crystal; symmetry; theory; formation energy [eV per atom]
tetragonal InB3P4; I-42m; r2SCAN; -0.13